1. C3H20N4S10 (Fmm2): r2SCAN+D3(BJ) lowest optical phonon frequency at Γ (imaginary shown as negative) 20.91 cm⁻¹
2. TiPt2Al (P4/mmm): PET-OMat-S (machine-learned potential) lowest optical phonon frequency at Γ (imaginary shown as negative) 75.22 cm⁻¹
3. Ir5Au (P4/mmm): PET-OMAD-S (machine-learned potential) lowest optical phonon frequency at Γ (imaginary shown as negative) 66.27 cm⁻¹
4. Ge2H6O2Te (Cmcm): r2SCAN+D3(BJ)-ATM lowest optical phonon frequency at Γ (imaginary shown as negative) -53.80 cm⁻¹, average electronic part of the relative permittivity 3.677, polarization-averaged long-wavelength refractive index 1.917
5. orthorhombic ordered AlP₀.₆₂₅As₀.₃₇₅ (Amm2): PBEsol lowest optical phonon frequency at Γ (imaginary shown as negative) 76.84 cm⁻¹, average electronic part of the relative permittivity 8.742, polarization-averaged long-wavelength refractive index 2.957
6. tetragonal V-Mo-Sn compound VMo₅Sn₂ (P4̄m2): MACE-MPA-0 (machine-learned potential) lowest optical phonon frequency at Γ (imaginary shown as negative) 88.48 cm⁻¹
7. Zr2FeN (P63/mmc): LDA lowest optical phonon frequency at Γ (imaginary shown as negative) 53.80 cm⁻¹
8. orthorhombic Sn₂Ge₂SSe₃ (Cmmm): PET-OMat-S (machine-learned potential) lowest optical phonon frequency at Γ (imaginary shown as negative) -143.1 cm⁻¹
9. rhombohedral Pt-Cu compound Pt₃Cu₂ (R3̄m): EAM (force field) lowest optical phonon frequency at Γ (imaginary shown as negative) 45.73 cm⁻¹
10. rhombohedral RbGdTe₂ (rubidium gadolinium telluride) (R3̄m): r²SCAN lowest optical phonon frequency at Γ (imaginary shown as negative) 64.03 cm⁻¹
11. hexagonal Ta-Co compound Ta₄Co₃ (P6/mmm): MACE-MPA-0 (machine-learned potential) lowest optical phonon frequency at Γ (imaginary shown as negative) 77.20 cm⁻¹
12. tetragonal Na-Mg-Y compound Na₃Mg₄Y (P4/mmm): PBEsol lowest optical phonon frequency at Γ (imaginary shown as negative) 40.84 cm⁻¹
13. orthorhombic Sr-Pd-Pt-Al compound Sr₂PdPt₅Al₄ (Cmmm): PBEsol lowest optical phonon frequency at Γ (imaginary shown as negative) 44.34 cm⁻¹
14. cubic Ni₆NAsBi₂ (Fm3̄m): MACE-MPA-0 (machine-learned potential) lowest optical phonon frequency at Γ (imaginary shown as negative) 24.20 cm⁻¹
15. monoclinic K₄RuO₄ (potassium ruthenium oxide) (C2/m): MACE-MPA-0 (machine-learned potential) lowest optical phonon frequency at Γ (imaginary shown as negative) 96.04 cm⁻¹
16. tetragonal Mg-Zr-In compound MgZr₄In₅ (P4/mmm): PBEsol lowest optical phonon frequency at Γ (imaginary shown as negative) 25.60 cm⁻¹